{"formula": "SrCaZnBi2", "sg": "Cmc2_1, orthorhombic", "xc": "HSE06 + spin-orbit coupling", "undoped carriers of each sign (300 K) [per cm³]": 2.1e+19, "undoped carriers of each sign (600 K) [per cm³]": 3.2e+19, "undoped carriers of each sign (900 K) [per cm³]": 4.7e+19}
{"formula": "Bi2SeS2", "sg": "Immm", "xc": "HSE06 + spin-orbit coupling", "undoped carriers of each sign (300 K) [per cm³]": 2.4e+15, "undoped carriers of each sign (600 K) [per cm³]": 5.1e+17, "undoped carriers of each sign (900 K) [per cm³]": 4.8e+18}
{"formula": "PtSnSe4", "sg": "P2/m, monoclinic", "xc": "r2SCAN + spin-orbit coupling", "remark": "The undoped crystal's own electrons and holes change the coefficient by 10 μV/K or more up to 10¹⁸ per cm³ at 600 K and up to 10¹⁹ at 900 K, and the second set's often at heavier doping and lower temperature too. Those values hang on the gap, and on giving electrons and holes the same relaxation time. r2SCAN usually makes a gap too narrow. HSE06 gives these bands a gap of 0.86 eV", "undoped carriers of each sign (300 K) [per cm³]": 1.3e+15, "undoped carriers of each sign (600 K) [per cm³]": 7e+17, "undoped carriers of each sign (900 K) [per cm³]": 7.7e+18}
{"formula": "La5B4N9", "sg": "Pbcm, orthorhombic", "xc": "r2SCAN + spin-orbit coupling", "undoped carriers of each sign (900 K) [per cm³]": 2.3e+16}
{"formula": "Tl2GeS3", "sg": "P-1, triclinic", "xc": "r2SCAN + spin-orbit coupling", "undoped carriers of each sign (900 K) [per cm³]": 4.8e+15}
{"formula": "rock-salt DyAs", "xc": "r2SCAN + spin-orbit coupling", "remark": "The undoped crystal's own electrons and holes change the coefficient by 10 μV/K or more up to 10²⁰ per cm³ at 300 K, up to 10²¹ at 600 K and up to 10²¹ at 900 K, and the second set's often at heavier doping and lower temperature too. Those values, of which some even have their sign reversed, hang on the overlap, and on giving electrons and holes the same relaxation time. r2SCAN can close a real gap. In the DFT code and without spin-orbit coupling, HSE06 gives these bands no gap", "undoped carriers of each sign (300 K) [per cm³]": 3.2e+20, "undoped carriers of each sign (600 K) [per cm³]": 3.4e+20, "undoped carriers of each sign (900 K) [per cm³]": 3.7e+20}
{"formula": "AgIn3As2S2", "sg": "P-4m2, tetragonal", "xc": "HSE06 + spin-orbit coupling", "undoped carriers of each sign (600 K) [per cm³]": 1.6e+16, "undoped carriers of each sign (900 K) [per cm³]": 3.1e+17}
{"formula": "Y2Ti2O5Se2", "sg": "I4/mmm, tetragonal", "xc": "HSE06 + spin-orbit coupling", "undoped carriers of each sign (600 K) [per cm³]": 2e+15, "undoped carriers of each sign (900 K) [per cm³]": 1.5e+17}